First-principles data

YZrGe [I4/mmm], (001) surface, 7.9 Å film
functional: r2SCAN+SOC
specific surface energy: 0.89 J/m^2

Co5Cu2 [Immm], (100)-oriented surface, t_film = 6.2 Å
functional: SevenNet-0 (machine-learned potential)
specific surface energy: 2.21 J/m^2

In3Ga2P3Sb2 [Cm], (010)-oriented surface, t_film = 8.4 Å
functional: GGA-PBEsol
specific surface energy: 0.54 J/m^2

Cs2PbF2Cl2 [I4/mmm], (100)-oriented surface, t_film = 4.9 Å
functional: GGA-PBEsol
specific surface energy: 0.14 J/m^2

Ta5Co [C2/m], (100)-oriented surface, t_film = 9.6 Å
functional: MACE-MPA-0 (machine-learned potential)
specific surface energy: 2.65 J/m^2

Fe3CoNi [P4mm], (110)-oriented surface, t_film = 6.9 Å
functional: GGA-PBEsol
specific surface energy: 2.78 J/m^2

MnNiCu2 [I-4m2], (100)-oriented surface, t_film = 7.2 Å
functional: GGA-PBEsol
specific surface energy: 2.16 J/m^2

AgCuTeO [P4/nmm], (100)-oriented surface, t_film = 3.8 Å
functional: r²SCAN
specific surface energy: 0.30 J/m^2

ordered Mg0.5Cd0.5Te [Cm], (010)-oriented surface, t_film = 4.6 Å
functional: HSE
specific surface energy: 0.24 J/m^2

IrCo2Al [P4/mmm], (110) surface, 5.5 Å film
functional: r2SCAN+rVV10
specific surface energy: 2.26 J/m^2

FeCo3Ni3 [R3m], (11-20) surface, 4.9 Å film
functional: optPBE-vdW
remark: doubtful: it includes the strain energy of another functional's geometry
specific surface energy: 2.39 J/m^2

CaMgGe [P4/nmm], (100)-oriented surface, t_film = 13.1 Å
functional: r2SCAN+rVV10
remark: doubtful: it includes the strain energy of another functional's geometry
specific surface energy: 1.04 J/m^2

InAl3P2Sb2 [P3m1], (11-20)-oriented surface, t_film = 6.3 Å
functional: DFT-LDA
remark: doubtful: it includes the strain energy of another functional's geometry
specific surface energy: 0.71 J/m^2

Fe2Co4CGe2 [I4/mmm], (101)-oriented surface, t_film = 4.1 Å
functional: PET-OMat-S (machine-learned potential)
specific surface energy: 1.50 J/m^2

Ag9Cu [C2/m], (100)-oriented surface, t_film = 9.9 Å
functional: PET-OMAD-S (machine-learned potential)
specific surface energy: 1.17 J/m^2

BaCuTeO6 [P312], (11-20)-oriented surface, t_film = 5.1 Å
functional: SG4
remark: doubtful: it includes the strain energy of another functional's geometry
specific surface energy: 0.78 J/m^2

Ti3GeC [Cmcm], (110)-oriented surface, t_film = 12.1 Å
functional: r²SCAN
specific surface energy: 2.58 J/m^2

Sr2Ca2Mg [I4/mmm], (110)-oriented surface, t_film = 5.9 Å
functional: MACE-MPA-0 (machine-learned potential)
specific surface energy: 0.36 J/m^2

Co3CuAl4 [P4/mmm], (110)-oriented surface, t_film = 6.0 Å
functional: DFT-LDA
remark: doubtful: it includes the strain energy of another functional's geometry
specific surface energy: 2.28 J/m^2

ordered Cd0.2Zn0.8S [Imm2], (100)-oriented surface, t_film = 7.7 Å
functional: r2SCAN+D4
specific surface energy: 0.62 J/m^2

TaPd2Zn [P4/mmm], (110)-oriented surface, t_film = 6.0 Å
functional: HSE
remark: doubtful: it includes the strain energy of another functional's geometry
specific surface energy: 1.91 J/m^2

TaW3N4 [P-6m2], (11-20)-oriented surface, t_film = 4.3 Å
functional: GGA-PBEsol
specific surface energy: 2.50 J/m^2

AgTlI2 [I4/mcm], (100)-oriented surface, t_film = 4.1 Å
functional: MACE-MPA-0 (machine-learned potential)
specific surface energy: 0.06 J/m^2

ScAsTe [Pnma], (010)-oriented surface, t_film = 7.8 Å
functional: r2SCAN+SOC
remark: doubtful: it includes the strain energy of another functional's geometry
specific surface energy: 0.86 J/m^2